DFT results

DFT (r2SCAN) predicts that VNaO₃ (space group #63) has a net magnetization of 0.00 μ_B/atom.

DFT (r2SCAN) predicts that MoBr₆Cl₂ (space group #11) has a net magnetization of 0.22 μ_B/atom.

DFT-PBE gives Zn₂CaAs₂ (space group #164) a net magnetization of 0.00 μ_B/atom.

r2SCAN+U gives CoRbF₄ (space group #127) a net magnetization of 0.00 μ_B/atom.